Computed values

* a-InGaZnO₄ at a low density of 5.53 g/cm³, O atom (neighbours Ga at 1.84 Å (which has 4 O), In at 2.10 Å (4 O), In at 2.14 Å (4 O); 3.48 Å from the defect) at an O vacancy (charge 0; the missing O was bonded to 3 In and 1 Zn; nearest metals In at 1.7 Å, Zn at 2.0 Å, In at 2.5 Å, In at 2.9 Å and In at 2.9 Å): LAK on r2SCAN geometries (remark: such values missed their lab check; a learned potential made the glass) quadrupole coupling C_Q of ¹⁷O 5.32 MHz, field-gradient asymmetry η 0.24